First-principles data

crystal & space group & theory & volume [A^3/atom] \\
\hline
As₄FeIr & P2/m & r2SCAN & 16.4 \\